First-principles data

orthorhombic BaPb$_{3}$O$_{4}$ [Cmmm] by vdW-DF2 (remark: doubtful) → conduction-band effective mass 0.23 m_0
wurtz-kesterite copper zinc silicon sulfide, under uniaxial strain of -1% in the [100] direction by PBEsol → conduction-band effective mass 0.21 m_0
GeHfO3 [Pm-3m], at 12 GPa by BLYP → conduction-band effective mass 0.29 m_0
AgAlS2 [R-3m] by r2SCAN (remark: doubtful) → conduction-band effective mass 0.42 m_0
triclinic Ag$_{2}$CdZn$_{3}$Ga$_{2}$S$_{8}$ [P1], under uniaxial strain of +3% in the [010] direction by r2SCAN → conduction-band effective mass 0.18 m_0
Ag2HfSSe2 [C2/m] by PBEsol → conduction-band effective mass 0.38 m_0
orthorhombic sodium diselenide (NaSe) [Cmce] by WC → conduction-band effective mass 0.39 m_0
triclinic Ag$_{2}$SnSiTe$_{4}$ [P1], +4.5% uniaxial deformation along [010], cell otherwise fixed by PBEsol (remark: doubtful: the gap is so narrow that the bands may be inverted) → conduction-band effective mass 0.43 m_0
orthorhombic C$_{3}$H$_{3}$BrO$_{2}$ [Cmc2$_{1}$], under 2 GPa pressure by PBEsol+D4 (remark: doubtful) → conduction-band effective mass 2.51 m_0
trigonal MgCdS$_{2}$ [P3m1], under biaxial strain of +2% in the (10-10) plane, other dimensions fixed by LDA → conduction-band effective mass 0.18 m_0
orthorhombic CuHSe [Ama2] by r2SCAN → conduction-band effective mass 0.24 m_0
monoclinic C$_{4}$H$_{9}$Cl$_{2}$F$_{3}$O$_{3}$PSeSb [P2$_{1}$/c], cell parameters taken from C$_{4}$H$_{9}$Cl$_{2}$F$_{3}$O$_{3}$PSSb by HSE06+D3(BJ) → conduction-band effective mass 1.78 m_0
SrMgO4 [C2] by mBJ (remark: doubtful) → conduction-band effective mass 1.69 m_0
C3H3N7O3 [P-1], +1.6% biaxial strain in the (100) plane, other dimensions held by HSE06+D3 → conduction-band effective mass 8.41 m_0
orthorhombic magnesium indium telluride (MgIn$_{2}$Te$_{4}$) [Ama2] by r2SCAN → conduction-band effective mass 0.15 m_0
monoclinic YSc$_{2}$Al$_{2}$N$_{5}$ [C2/m] by r2SCAN → conduction-band effective mass 0.41 m_0
monoclinic Bi$_{2}$ScS$_{4}$Cl [C2/m], under 1.5 GPa pressure by PBEsol → conduction-band effective mass 0.26 m_0
monoclinic Pb$_{2}$Zr$_{3}$O$_{8}$ [C2/m] by r2SCAN → conduction-band effective mass 1.41 m_0
rhombohedral silver metavanadate (AgVO$_{3}$) [R-3] by revTPSS → conduction-band effective mass 2.29 m_0
Cu2InBTe4 [I-4] by r2SCAN (remark: doubtful) → conduction-band effective mass 0.40 m_0
monoclinic Cd$_{2}$Hg$_{3}$ZnS$_{6}$ [Cm] by PBEsol (remark: doubtful: the gap is so narrow that the bands may be inverted) → conduction-band effective mass 0.05 m_0
rhombohedral lithium thioantimonite (Li$_{3}$SbS$_{3}$) [R-3], under biaxial strain of +2% in the (0001) plane, other dimensions fixed by PBEsol → conduction-band effective mass 0.81 m_0
trigonal ScGe$_{2}$SbTe$_{5}$ [P3m1] by TASK → conduction-band effective mass 0.18 m_0
CsAuBr2 [P4/nmm] by mTASK → conduction-band effective mass 0.28 m_0